Cu₂HgAlS₄ (space group I4̄2m, no. 121) | r²SCAN+rVV10 | theoretical band-gap energy: 0.00 eV